Calculated properties

[HSE06 hybrid DFT] wurtzite AlN in P63mc, Ca on Al's site next to Mg on Al's site, charge +1, spin 3/2, about Cs symmetry, nucleus: Al with 4 N at 1.86 to 1.90 Å, 5.24 Å from the atom with the most spin, mean of 2 alike (remark: a state with opposed spins is lower; the ground state is unsure): aluminum-27 nuclear quadrupole coupling eQV_zz/h = 6.31 MHz, quadrupolar asymmetry parameter ηQ = 0.66, atomic spin population (Voronoi partitioning) = -0.004 electrons, spin-up minus spin-down s occupation in the atom's PAW sphere = -0.003 electrons, p-orbital spin population in the atom's PAW sphere = -0.006 electrons, d contribution to the site's PAW-sphere spin magnetisation = 0.004 electrons